rutile TiO2 (P42/mnm), Cu on Ti's site, charge +2, spin 5/2, about C1 symmetry, nucleus: O with 3 Ti at 1.92 to 2.09 Å, 3.49 Å from the atom with the most spin, mean of 2 alike by hybrid DFT (HSE06) (remark: a lower, rearranged state exists) -> isotropic ¹⁷O hyperfine coupling a -2.74 MHz, axial ¹⁷O hyperfine coupling b (A∥ = a + 2b) 1.19 MHz, quadrupole coupling eQVzz/h of ¹⁷O -1.84 MHz, field-gradient asymmetry η 0.86, net spin on the atom (in its Voronoi cell) 0.063 electrons, net s spin on the atom (in its PAW sphere) 0.002 electrons
OH-terminated amorphous Al₂O₃ (7.2 OH nm⁻²), CF3C2H4SH adsorbed, supercell area of 1.11 nm² by ωB97M-V//r2SCAN+rVV10 (remark: not checked against measurements; one patch of a glass that a learned potential made; the slab has a lower form) -> molecular adsorption energy (negative if bound) -1.02 eV
gas-phase dissociation CH2(SiMe3)2 → (CH3)3SiCH2Si(CH2)(CH3)2 + H, parent molecule: bis(trimethylsilyl)methane by r2SCAN-D4//ωB97X-D3(BJ) (remark: not checked against measurements) -> bond dissociation energy at 0 K 4.09 eV
Al_ad on Al/Sc-terminated L1_2-Al₃Sc(211), ideal bulk truncation, energetically most favorable termination by DFT (PBEsol) (remark: the same calculation in r2SCAN missed its lab check on pure metals' adatoms) -> migration barrier (along [01-1]) 0.66 eV, activation energy of diffusion, formation plus migration (along [01-1], stoichiometric crystal at 300 °C) 0.94 eV, migration barrier (across [01-1]) 1.31 eV, activation energy of diffusion, formation plus migration (across [01-1], stoichiometric crystal at 300 °C) 1.59 eV, migration barrier counted from the lowest metastable state on its path (across [01-1]) 1.17 eV
gaseous BiPh, name: phenylbismuth by ωB97M-V without VV10//ωB97X-D3(BJ) -> dipole moment 0.19 D
monoclinic ZrO2 (P21/c), H on O's site, on the 4e site with 3 Zr + 1 O neighbours at a mean 2.21 Å, with the pure elements as reservoirs by r2SCAN with HSE06 band edges (remark: not checked against measurements) -> formation energy with Fermi level in mid gap 3.67 eV, most stable charge with Fermi level in mid gap 1 e
a-InGaZnO₄ at a low density of 5.24 g/cm³, In atom (neighbours O at 2.06, 2.06, 2.09 and 2.11 Å; nearest metal Zn at 3.24 Å; 5.4 Å from the defect) at an O vacancy (charge +1; the missing O was bonded to 1 In, 1 Ga and 2 Zn; nearest metals In at 1.9 Å, Zn at 2.3 Å, Zn at 2.4 Å, Ga at 2.7 Å and Zn at 3.6 Å) by HSE06 on r2SCAN geometries (remark: a learned potential made the glass; this form is never the stable one in HSE06) -> net s spin on the atom (in its PAW sphere) 0.005 electrons, net p spin on the atom (in its PAW sphere) 0.002 electrons, net d spin on the atom (in its PAW sphere) 0.001 electrons
OH-terminated amorphous HfO₂ (6.7 OH nm⁻²), reaction C6H6N* + H* → aniline at a full inhibitor layer of aniline (bound by aniline + OH* → C6H6N* + H2O; 4.2 per nm²), supercell area of 1.19 nm² by transition-state theory on r2SCAN+rVV10 (remark: this method missed its lab check on layers' densities and losses; a higher saddle may lie on the way; an unconfirmed saddle; one patch of a glass that a learned potential made; other bonds change too; the loss may only thin the layer; with estimated vibrations) -> log10 of the net rate per site in s⁻¹, ignoring competing reactions (150 °C) 1.7, log10 of the net rate per site in s⁻¹, ignoring competing reactions (250 °C) 4.8, log10 of the net rate per site in s⁻¹, ignoring competing reactions (350 °C) 6.9, log10 of the net rate per site in s⁻¹, ignoring competing reactions (450 °C) 8.2
amorphous In-Ga-Zn-O (In:Ga:Zn = 1:4:1), Zn atom (bonded to 4 O at 1.88 to 2.19 Å), quenched structure 2, no defects by LAK on r2SCAN geometries (remark: such values missed their lab check; a learned potential made the glass) -> quadrupole coupling C_Q of ⁶⁷Zn 48.4 MHz
amorphous Si₂N₂O surface model with NH₂, OH and NH groups at respective areal densities of 1.7, 3.4 and 3.4 nm⁻², reaction GeH4 → GeH3* + H* (with the H going to the surface's N or O, opening one of the surface's Si-N bonds), 10 Pa gas pressure, 1.18 nm² cell by transition-state theory on ωB97M-V//r2SCAN+rVV10 (remark: r2SCAN+rVV10 missed its lab check on sticking probabilities; an unconfirmed saddle; its edge-sharing tetrahedra may be unusually reactive; one patch of a glass that a learned potential made; the product can fall back, so it assumes a further step that takes 1 s; the slab has a lower form; with estimated vibrations) -> log10 of the net rate per site in s⁻¹, ignoring competing reactions (150 °C) -17.5, log10 of the net rate per site in s⁻¹, ignoring competing reactions (250 °C) -14.0, log10 of the net rate per site in s⁻¹, ignoring competing reactions (350 °C) -11.8, log10 of the net rate per site in s⁻¹, ignoring competing reactions (450 °C) -11.7
TiN(111) with a mixed O/OH termination (O:OH = 2:1) filling all sites of the next N layer, surface O atom (bonded to 3 Ti; accepting an H bond from N; 0.1 Å below the adsorbate-free surface's top heavy atom) beside reacted NEt3 (turned into C6H16N (with H from the slab, with no bond to the surface)), adsorbed at a surface density of 1.08 × 10¹⁴ per cm² by r2SCAN on r2SCAN+rVV10 geometries (remark: an idealized termination; other products may be lower) -> Bader charge of O (ground state) -1.28 e
IrAl (Pm3̄m), free-standing wire, 0.98 nm across and running along [110],, wire stoichiometry Al₁₂Ir₁₂, 24 atoms in the 1D unit cell, temperature 300 K, axial current flow by DFT (r2SCAN) (remark: not checked against measurements) -> ballistic conductance (Fermi level shifted by -0.2 eV) 7.13 G₀, ballistic conductance (Fermi level shifted by -0.1 eV) 6.09 G₀, ballistic conductance (Fermi level shifted by +0.1 eV) 8.66 G₀, ballistic conductance (Fermi level shifted by +0.2 eV) 8.02 G₀
sublimation 1/2 Rh2(C3H3N2)2(CO)4(s) → RhC5H3N2O2(g) (C3H3N2 has SMILES c1cn[n-]c1), crystalline molecular solid, Pnma symmetry, primitive-cell Z = 4 by rev-vdW-DF2 (remark: this method missed its lab check on differences between like compounds; this functional's sublimation energies depend on the pseudopotentials) -> static sublimation energy (no vibrations) 170.6 kJ/mol, sublimation enthalpy at 298 K (estimated as the static energy minus 2RT) 165.7 kJ/mol
amorphous Si₃N₄ with 4.3 NH₂ and 4.3 NH per 100 Å² of surface, MoF6 adsorbed, 10 Pa gas pressure, 1.16 nm² cell by transition-state theory on HSE06-D3(BJ)//r2SCAN+rVV10 (remark: not checked against measurements; one patch of a glass that a learned potential made; the slab has a lower form) -> log10 of the equilibrium fractional coverage by the intact molecule, ignoring reactions (250 °C) -3.6
COOH(ads) → CO(ads) + OH(ads) on Si-terminated t-MoSi₂(112) by optB88-vdW//rev-vdW-DF2 (remark: the same calculation in rev-vdW-DF2 missed its lab check) -> activation barrier from the adsorbed reactant 0.62 eV
gaseous SiMe2(NHtBu), name: (tert-butylamido)dimethylsilicon by binary-encounter-Bethe (BEB) theory on Hartree-Fock orbitals with an ωB97M-V threshold (remark: not checked against measurements) -> total electron-impact ionization cross section at 8 eV 0.363 Å², total electron-impact ionization cross section at 10 eV 0.782 Å², total electron-impact ionization cross section at 12 eV 1.32 Å², total electron-impact ionization cross section at 15 eV 2.95 Å², total electron-impact ionization cross section at 20 eV 7.82 Å², total electron-impact ionization cross section at 30 eV 15.0 Å²
Ti-alloyed polar Pca2₁ ZrO₂ with Ti on 12.5% of cation sites, no applied stress, one SQS realization with cell contents Zr₂₈Ti₄O₆₄ by r2SCAN+rVV10 (remark: not checked against measurements; uncertain, as one strain is very soft) -> Hill bulk modulus 149 GPa, Hill shear modulus 97 GPa
a-In-Zn-O (cation ratio In:Zn = 5:1), In atom (neighbours O at 2.09, 2.13, 2.18, 2.25 and 2.32 Å; nearest metal Zn at 3.34 Å; 2.73 Å from the defect) at an O vacancy (charge +2; the missing O was bonded to 4 In and 1 Zn; nearest metals Zn at 2.2 Å, In at 2.5 Å, In at 2.6 Å, In at 2.7 Å and In at 2.8 Å) by r2SCAN ΔSCF (remark: not checked against measurements; a learned potential made the glass; without the cell's charged background, about 0.2 eV higher per unit of positive charge) -> core-level In 3d binding-energy shift (relative to its element's mean in the defect-free film) 0.46 eV
ScPt₂Si (Cmcm), at the r2SCAN equilibrium geometry, lattice constants ordered a < c < b by DFT (r2SCAN) -> ballistic conductance per area (across the (111) plane) 0.417 ×10¹⁵ S/m²
gaseous RuCl3(OH), name: trichloro(hydroxo)ruthenium by ωB97M-V//ωB97X-D3(BJ) -> change in the cation's energy on relaxing from the neutral's geometry -0.13 eV, change in the anion's energy on relaxing from the neutral's geometry -1.21 eV
gaseous AlH(NEt2), name: (diethylamido)hydridoaluminium by PBE0-D3(BJ)//ωB97X-D3(BJ) (remark: not checked against measurements) -> vertical ionization energy 7.31 eV, adiabatic ionization energy 6.12 eV, vertical electron affinity 0.49 eV, adiabatic electron affinity 0.99 eV, anion vertical detachment energy 1.27 eV
oxygen vacancy in a stack of a-Ta₂O₅ between two TiN(001) electrodes, in amorphous Ta₂O₅, 3.9 Å from the outermost electrode layer at interface 1, site with 2 Ta nearest neighbours, areal density 8.6×10¹³ cm⁻² by LAK (remark: one site in one model) -> number of Bader electrons that the electrode gains from the defect 0.02
gaseous SiMeF3⁻, doublet, anion of: trifluoro(methyl)silane by ωB97X-D3(BJ) (remark: the ion is at best metastable) -> lowest Hirshfeld spin population on one F atom 0.03, highest Hirshfeld spin population on one F atom 0.10
OH-terminated amorphous SiO₂ (4.1 OH nm⁻²), tris(cyclopentadienyl)lanthanum adsorbed, 10 Pa gas pressure, 1.45 nm² cell by transition-state theory on rev-vdW-DF2//r2SCAN+rVV10 (remark: not checked against measurements; one patch of a glass that a learned potential made; the slab has a lower form) -> log10 of the equilibrium fractional coverage by the intact molecule, ignoring reactions (250 °C) -1.5
Sc-doped polar orthorhombic Hf₀.₅Zr₀.₅O₂ (Pca2₁) with Sc on 6.25% of cation sites and charge-compensating vacancies on 1.56% of O sites, stress-free, one SQS (Hf₁₅Zr₁₅Sc₂O₆₃), homogeneous switching, polar layers become spacers and spacers become polar by r2SCAN+rVV10 (remark: not checked against measurements; another path to the same state is lower) -> switching barrier 105.9 meV per formula unit
a C dangling bond (backed by three Si) near the interface of Al2O3 on 4H-SiC(0001), 1.0 Å into the 4H-SiC from interface 2, the C face, (000-1), of 4H-SiC against Al2O3, total charge 0, reaction: C-H → bare C + H in a nearby bond by r2SCAN + harmonic transition-state theory (remark: one path at one site in one model; only H's modes are counted; no tunnelling; the same calculation in HSE06 missed its lab check) -> kinetic isotope effect on the forward rate, hydrogen over deuterium (at 125 °C) 3.6, kinetic isotope effect on the forward rate, hydrogen over deuterium (at 400 °C) 2.3
single gas-phase pair of neutral Cu and Sb atoms, lowest-energy state found, with respect to the isolated atoms by scalar-relativistic PBE0 (remark: not checked against measurements) -> interaction energy (0.3 Å apart) 9114.6 eV, interaction energy (0.35 Å apart) 6117.4 eV, interaction energy (0.4 Å apart) 4288.4 eV, interaction energy (0.45 Å apart) 3066.7 eV, interaction energy (0.5 Å apart) 2181.8 eV, interaction energy (0.6 Å apart) 1170.2 eV
gaseous BMeBr, name: bromo(methyl)boron by ωB97X-D3(BJ) -> Hirshfeld charge on the B atom 0.08 e, Hirshfeld charge on the methyl ligand -0.03 e, Hirshfeld charge on the Br atom -0.05 e, Hirshfeld spin population on the B atom 0.74, Hirshfeld spin population on the methyl ligand 0.12, Hirshfeld spin population on the Br atom 0.14
nitrogen vacancy near the Si₃N₄/Si(001) interface, 0.1 Å into the Si from interface 1, total charge +1, reaction: among the atoms of the N vacancy + H2, a step that breaks H-H and forms Si-H and Si-H by HISS (remark: one path at one site in one model; not checked against measurements) -> reaction energy (final less initial state) -2.16 eV
reaction Cu(Me-amd)* → Cu(CH3NC(CH3)NCH2)* + H* on Al-terminated θ-CuAl2(001), Me-amd: N,N'-dimethylacetamidinate by rev-vdW-DF2 (remark: the surface itself rearranges) -> C-H distance in the transition state (breaking bond) 1.77 Å, magnitude of the transition state's imaginary frequency (rigid slab) 533 cm-1, net Bader charge on the adsorbate in the transition state -3.00 e, zero-point correction to the forward barrier -0.19 eV
tetragonal (P42/nmc) Hf0.5Zr0.5O2 with Al on 18.8% of the cation sites and compensating vacancies on 4.69% of the O sites, stress-free, one quasi-random Hf13Zr13Al6O61 cell by DFT (r2SCAN) (remark: not checked against measurements; the tetragonal cell is distorted, and is tetragonal only on average) -> computed band gap (counting any defect levels) 4.28 eV
cubic In₂O₃ (space group Ia-3) in which Tl replaces 3.12% of the In atoms (9.5×10²⁰ cm⁻³), r2SCAN cell dimensions of the dopant-free crystal, periodic neutral dopants on 6-coordinate sites with O ligands, local point group 2, spin-orbit effects excluded by LAK on r2SCAN geometries (remark: not checked against measurements; another form is close in energy, and other methods may prefer it) -> band velocity relative to the undoped band's (corrected for the array's band folding, conduction band, at the level that one electron per dopant would reach) 0.98, spectral weight kept by the unfolded band (conduction band, at the level that one electron per dopant would reach) 94 %, share of the band on Tl (conduction band, at the level that one electron per dopant would reach) 7.0 %, share of the band on the replaced atom before doping (conduction band, at the level that one electron per dopant would reach) 1.7 %